r²SCAN predicts that a (10-14) slab of Sc<sub>2</sub>AsTe (R-3m) has a specific surface energy of 0.59 J/m².
PBEsol, at the ground state's structure gives Sr<sub>3</sub>La<sub>4</sub>O<sub>9</sub> (Cc) a predicted Ce³⁺ 5d level position below the host CBM of 0.49 eV.